First-principles data

According to r2SCAN+rVV10, Hg3Cd3Sb2Br6 (space group P-3m1) has a formation energy of -0.63 eV per atom.

According to Boltzmann equation in r2SCAN, Ac2MgSnO6 (space group P21/c) (temperature: 300) has a mean lattice thermal conductivity in r2SCAN at 300 K of 3.58 W/(m K).

At the r²SCAN level, TeS7 (space group Cm) shows a density of 2.32 g/cm³, an energy above competing phases of 28 meV/atom and a cohesive energy of 2.84 eV/atom.

According to r2SCAN+rVV10, PbZnTe2 (space group R3m) has a net magnetic moment of 0.00 μB per atom.

According to r²SCAN, PbSi5O12 (space group C2/m) has a mean electron effective mass of 0.50 electron masses.

At the a learned potential, at 300 K with vibrations, on a structure that the potential relaxed and DFT didn't level, Tb2Rh2In (space group Immm) shows a volume at 300 K with vibrations by a learned potential of 21.15 Å³ per atom.

According to r2SCAN+D4, Ga2Br3Cl (space group Cm) has a volume of 30.8 Å³ per atom.

At the r2SCAN, of the electrons alone, at long wavelengths level, LiAsTe2 (space group Cc) shows a birefringence of 1.500 and a refractive index of 4.360.